Simulation summary

| crystal | space group | method | B0 [GPa] |
|---|---|---|---|
| B5N4Sb | I-4 | GFN1-xTB (tight binding) | 240 |
| tetragonal BaNiGe | P4/nmm, No. 129 | DFT-PBEsol | 22 |